Compound	Symmetry	Case	Method	TC^MFA (disordered spins) [K]
Fe4Ti2O9	P1	transition: Curie	r2SCAN+U disordered spins	610